## Cu₂SnTe₃ (Imm2, No. 44), at 1 GPa
DFT-PBEsol results
theoretical band gap: 0.00 eV

## C10H6Se2 (P-1), at 1.5 GPa
TPSSh results
theoretical band gap: 2.76 eV

## HfPtS₄ (P1, No. 1), at 6 GPa
r²SCAN0 results
theoretical band gap: 1.95 eV

## Pt2ZnPb2 (P-3m1), on the lattice of Pt2ZnGa2
HISS+SOC results
theoretical band gap: 0.00 eV

## Nb₃Ag₄ (I4/mmm, No. 139)
SG4 results
theoretical band gap: 0.00 eV

## Ta₄Co₅P₅ (I4̄, No. 82), at 4 GPa
GLLB-SC results
theoretical band gap: 1.77 eV

## Sc3InSe3S3 (R3)
DFT-HSE06 results
theoretical band gap: 1.99 eV

## LaZrSbO₆ (P312, No. 149)
M06-SX results
theoretical band gap: 5.48 eV